Simulation summary

| formula | symmetry | method | mean AM spin splitting at the HSE06 level [eV] |
|---|---|---|---|
| CsFeOSe | Ima2 | a study of an altermagnet's splitting in HSE06 (with r2SCAN's k-mesh correction) | 0.063 |